r2SCAN+rVV10 predicts that Lu2WO6 in P2/c has a heat of formation of -3.34 eV/atom.
r2SCAN gives the (001) face of Fe-Ir compound Fe4Ir in I4/m a surface formation energy of 2.72 J m⁻².
r2SCAN predicts that BaB4Se7 in Pmn21 has a shear modulus G of 43 GPa and a tensile modulus of 102 GPa.
r2SCAN gives the (211) face of zirconium iridium nitride Zr4Ir2N in Fd-3m a surface formation energy of 2.14 J m⁻².
r2SCAN gives the (001) face of Fe-Co-Ga compound Fe7Co4Ga in C2/m a surface formation energy of 2.36 J m⁻².
HSE06 predicts that Cs4OBr2 in I4/mmm has a calculated band gap of 1.78 eV.
r2SCAN+rVV10 predicts that the Cu-Zn compound Cu8Zn3 in C2/m has a net magnetization of 0.00 Bohr magnetons per atom.
r2SCAN predicts that the praseodymium nickel germanide PrNiGe in I41md has a B0 of 99 GPa.
DD-r2SCANH with spin-orbit coupling gives Cs10BiAsS8Cl4 in Imm2 a calculated band gap of 3.96 eV.
r2SCAN predicts that cesium pentatitanate in C2/m has a mean atomic volume of 15.7 Å³/atom.
r2SCAN predicts that BaInAlTe4 in P4/nbm has a net magnetization of 0.00 Bohr magnetons per atom.
r2SCAN gives the magnesium nickel iridium oxide Mg2NiIrO6 in R3 a calculated band gap of 0.30 eV.